Calculated properties

Task: estimate the DFT (r2SCAN) result for the Mg_Cu-N_i pair in Cu in #225 (supercell, N_sites = 108) (remark: not checked against measurements).
Answer: binding energy (most stable structure identified, positive for attraction and negative for repulsion) 0.394 eV